Calculated properties

P42/nmc HfO2(001) on Pmc21 AlInN2(100) [wurtzite (11-20)]
functional: r2SCAN+rVV10 with HSE06 band edges
VBO (HfO$_{2}$ relative to AlInN$_{2}$): -1.69 eV
CBO (HfO$_{2}$ relative to AlInN$_{2}$): 2.10 eV

InSe (0001) [P6$_{3}$/mmc] on cubic CdS (111)A
functional: r2SCAN+rVV10 with HSE06 band edges
VBO (InSe relative to CdS): -0.22 eV
CBO (InSe relative to CdS): -1.21 eV

C54-TiSi$_{2}$(111)//Si(001) interface, Ga on Si site, 1.12×10¹⁴/cm²
functional: r2SCAN
remark: an idealized interface; this method failed its lab check
energy change on moving the impurity from the main interface site to a substitutional site in the silicon interior: 0.97 eV
energy at the substitutional site in the seventh Si atomic layer relative to the main interface site: 0.85 eV
ΔE (substituting for Si in Si atomic layer 3, relative to the main interface site): 0.30 eV
site energy when replacing a host atom in the second silicon atomic layer, with the main interface site taken as zero: 0.03 eV
energy change on moving the impurity from the main interface site to a substitutional site in the first silicon atomic layer: 0.00 eV
substitutional impurity energy on the Si site in bulk C54-TiSi$_{2}$, relative to the main interface site: 0.73 eV

P-3m1 TiTe2(0001) on F-43m GaAs(110)
functional: r2SCAN+rVV10
remark: this method failed a lab check: work of separation
separation work: 0.24 J m-2

cubic Cu$_{3}$Au (110)/orthorhombic Ba$_{3}$P$_{4}$ (100)
functional: r2SCAN+rVV10
remark: this method failed a lab check: work of separation
separation work: 1.65 J m-2

β-Ta$_{2}$N (10$\bar{1}$0)/tetragonal AgYTe$_{2}$ (001)
functional: r2SCAN+rVV10
shortest interfacial contact distance: 2.38 Å
interface dipole: 0.29 eV

tetragonal Zr$_{3}$GeO$_{8}$ (101)/palmierite-type Ba$_{3}$V$_{2}$O$_{8}$ (01$\bar{1}$2)
functional: r2SCAN+rVV10
separation work: 1.56 J m-2
shortest interfacial contact distance: 2.10 Å
interface dipole: 1.17 eV

I41/amd WB(001) on P21/c La2SiO5(010)
functional: r2SCAN+rVV10
shortest interfacial contact distance: 2.05 Å
interface dipole: 1.24 eV

Tm/GaN (10$\bar{1}$0) interface
functional: r2SCAN with HSE06 band edges
remark: this method failed its lab check; 4f levels left out
barrier height Φ$_{Bn}$: 0.51 eV
barrier height Φ$_{Bp}$: 2.65 eV

P-6m2 TaN(10-10) on Fm-3m MgO(100)
functional: r2SCAN+rVV10
remark: this method failed a lab check: work of separation
separation work: 2.31 J m-2

H in an interstitial site at the interface between WSi$_{2}$(110) and the Si(111) substrate, 1.95×10¹⁴/cm²
functional: r2SCAN
remark: another sort of site lies lower; a nearly equal site gives another shift; a lone dopant may differ; an idealized interface; this method failed its lab check
Schottky barrier height for electrons, φ$_{Bn}$: 0.14 eV
p-type SBH: 0.64 eV

Au(001)/β-Ga$_{2}$O$_{3}$(100) contact with Pt substituted for Au at the interface, 0.71×10¹⁴/cm²
functional: r2SCAN
remark: an idealized interface; this method failed its lab check on Si and Ge
E(impurity at interface) − E(impurity in bulk Au): 0.06 eV
electron Schottky barrier height shift, doped minus undoped: 0.02 eV